Simulation summary

Task: estimate the BLYP result for a neutral Te-on-Se antisite defect in Sc6PTe3Se2 in C2/m, no. 12 (supercell size: 36 atoms).
Answer: density of states within about 0.4 eV of the Fermi energy 0.500 states/eV per atom

Task: estimate the r2SCAN result for a Be-on-Sn substitution in A15 Ta3Sn (25% Be substitution).
Answer: length of lattice vector a 5.253 Å, ⟨d⟩ from the doped site to its 12 NNs 2.803 Å and per-atom volume change ΔV/V_0 -2.371 %

Task: estimate the rVV10 result for a S-on-Cl substitution (site 1 of 3) in ordered RuCl2.5Br0.5 in Amm2, no. 38 (1 out of 20).
Answer: density of states within about 0.4 eV of the Fermi energy 0.748 states/eV per atom

Task: estimate the r2SCAN result for the (001) surface of CaPdCd in Pnma, no. 62 (8.4 Å slab).
Answer: work function Φ 2.91 eV

Task: estimate the LDA result for the (010) surface of WAs2 in C2/m, no. 12 (6.6 Å slab) (remark: doubtful: it includes the strain energy of another functional's geometry).
Answer: specific surface energy 1.76 J m⁻²

Q: What does r2SCAN+SOC give for the (010) surface of BaAuSbSe3 in P21/m (6.1 Å film) (remark: doubtful: it includes the strain energy of another functional's geometry)?
A: The specific surface energy is 0.40 J m⁻².

Task: estimate the PBEsol result for the (001) surface of LaNi4In6 in I-42m, no. 121 (14.2 Å slab).
Answer: work function Φ 4.34 eV

Task: estimate the PBEsol result for the (010) surface of RuCo4Ni in Amm2 (5.0 Å film).
Answer: density of states within about 0.2 eV of the Fermi energy 1.475 states/eV per atom, DOS spin polarization near E_F -34.47 % and largest atomic spin magnetic moment 1.947 μB